formula	symmetry	case	theory	remark	result
La2Y3PdPt	P-1	-	vdW-DF-cx	doubtful: it includes the strain energy of another functional's geometry	formation energy -0.62 eV per atom
4Hb-TaS2	P6_3/mmc, hexagonal	point defect Li_Ta (site 2 of 2), 1 out of 12	HSEsol	-	density of states within about 0.4 eV of the Fermi level 0.368 states/eV per atom
D022 VAl3	-	point defect Fe_V, 20% Fe substitution	DFT-PBEsol	-	lattice constant a 3.747 Å; lattice constant c 8.141 Å; mean distance from the doped site to its 12 nearest neighbours 2.714 Å; change in volume per atom -0.932 %
ordered Ga0.5Al0.5P	R-3m, rhombohedral	(11-20) face, 7.7 Å thick layer	DFT-PBEsol	-	electron affinity 4.35 eV
TiAu2	I4/mmm, tetragonal	point defect Mn_Ti, 1 out of 9	DFT-r2SCAN	-	density of states within about 0.4 eV of the Fermi level 0.500 states/eV per atom; spin polarisation near the Fermi level 31.33 %; net spin moment of the cell 7.716 μB; largest spin moment on one atom 4.373 μB
Ag7Cu3	P4/mmm, tetragonal	(110) face, 4.0 Å thick layer	r2SCAN+rVV10	-	work function 4.50 eV
CaZnO2	Pnma, orthorhombic	(001) face, 16.0 Å thick layer	MACE-MPA-0 (machine-learned potential)	-	surface energy 1.01 J/m²
Cu2HgGeSe2Te2	Fmm2, orthorhombic	(110) face, 6.0 Å thick layer	DFT-PBEsol	-	ionization potential 5.09 eV
In3Ga3P4Sb2	Cm, monoclinic	-	MACE-MPA-0 (machine-learned potential)	-	volume 26.5 Å³ per atom
Ti4Ru	R-3m, rhombohedral	(10-10) face, 7.7 Å thick layer	DFT-r2SCAN	-	density of states within about 0.2 eV of the Fermi level 1.121 states/eV per atom
NbAu	P4/mmm, tetragonal	(110) face, 10.0 Å thick layer	DFT-r2SCAN	-	density of states within about 0.2 eV of the Fermi level 0.710 states/eV per atom
Zr2Ta2MoC5	C2/m, monoclinic	point defect P_C (next to 6 Ta), 1 out of 15	r2SCAN+SOC	-	density of states within about 0.4 eV of the Fermi level 0.251 states/eV per atom